Calculated properties

cubic InAuAgSc (F-43m)
functional: r²SCAN
number of 3d electrons per scandium atom in filled states: 1.9
centre of gravity of the occupied Sc 3d states with respect to the Fermi energy: -2.20 eV
number of 4d electrons per silver atom in filled states: 9.8
centre of gravity of the occupied Ag 4d states with respect to the Fermi energy: -5.42 eV
number of 5d electrons per gold atom in filled states: 9.6
centre of gravity of the occupied Au 5d states with respect to the Fermi energy: -5.11 eV

tetragonal Nb3B2 (P4/mbm)
functional: r²SCAN
Nb 4d partial density of states at the Fermi level per eV per Nb atom: 0.35
B 2p partial density of states at the Fermi level per eV per B atom: 0.083

tetragonal CdLaSbO (P4/nmm), antimony-121 Mössbauer spectra
functional: r²SCAN
Sb IS vs. InSb: 0.34 mm/s
Sb quadrupole interaction eQV_zz: -4.73 mm/s
zz component of the Sb electric-field-gradient tensor in its principal axis system: 10.8 ×10²¹ V/m²
EFG asymmetry parameter η at the Sb site: 0.00

monoclinic FeLiNaI5 (C2/c)
functional: r2SCAN+U+rVV10
distance to the convex hull: 96 meV/atom
density: 4.07 g cm⁻³
formation enthalpy with spin-orbit coupling: -0.764 eV per atom

monoclinic YSe3O9 (Cc)
functional: r²SCAN
average volume per atom: 17.9 A^3/atom

triclinic AlLaO3 (P-1)
functional: r²SCAN
distance to the convex hull: 99 meV/atom
cohesive energy: 6.73 eV per atom
density: 4.67 g cm⁻³
expt.: AlLaO3 (perovskite, R-3c): density = 6.532 g/cm³ (from unit-cell volume)

triclinic PuPaLi2Cl8 (P-1)
functional: r2SCAN+U
Pa 6d partial density of states at the Fermi level per eV per Pa atom: 0.096
Pa 5f partial density of states at the Fermi level per eV per Pa atom: 1.26
Pu 6d partial density of states at the Fermi level per eV per Pu atom: 0.10
Pu 5f partial density of states at the Fermi level per eV per Pu atom: 1.55
Cl 3p partial density of states at the Fermi level per eV per Cl atom: 0.009

orthorhombic MoW2B (Cmcm)
functional: r²SCAN
reflectivity for light of wavelength 450 nm: 54 %
reflectivity for light of wavelength 550 nm: 57 %
reflectivity for light of wavelength 633 nm: 58 %
reflectivity for light of wavelength 650 nm: 58 %